Simulation summary

formula & symmetry & theory & result \\
\hline
Sc5Te & Cm & r²SCAN & μ$_{0M}$ 0.002 T; degree of spin polarisation at the Fermi energy 4 % \\
Li3Pu3TaS8 & R-3m & r²SCAN & μ$_{0M}$ 0.57 T; degree of spin polarisation at the Fermi energy 100 % \\
Mo$_{4}$GdNa$_{5}$O$_{16}$ & I4$_{1}$/a & r²SCAN & μ$_{0M}$ 0.22 T \\
NpPd$_{2}$Cs$_{2}$Se$_{4}$ & C2/m & r2SCAN+rVV10 & μ$_{0M}$ 0.13 T; degree of spin polarisation at the Fermi energy 5 % \\
UTl$_{2}$KCl$_{6}$ & C2/m & r2SCAN+U & μ$_{0M}$ 0.10 T \\
CrRaF$_{6}$ & C2/m & r2SCAN+U & μ$_{0M}$ 0.20 T \\
Fe$_{3}$V$_{4}$Y$_{2}$C$_{3}$ & C2/c & r²SCAN & μ$_{0M}$ 0.35 T; degree of spin polarisation at the Fermi energy 37 % \\
Cr$_{8}$FeZn$_{3}$S$_{16}$ & R3m & r²SCAN & μ$_{0M}$ 0.33 T \\
Cr$_{4}$WTa & F$\bar{4}$3m & r²SCAN & μ$_{0M}$ 0.084 T; degree of spin polarisation at the Fermi energy 14 % \\
Rb2InAt6O18 & R-3 & r²SCAN & μ$_{0M}$ 0.027 T; degree of spin polarisation at the Fermi energy -71 % \\
MnHf$_{3}$Sc$_{3}$Sb$_{2}$ & P$\bar{6}$2m & r²SCAN & μ$_{0M}$ 0.14 T; degree of spin polarisation at the Fermi energy 65 % \\
GeMoTe6 & C2/m & r2SCAN+rVV10 & μ$_{0M}$ 0.053 T; degree of spin polarisation at the Fermi energy 5 % \\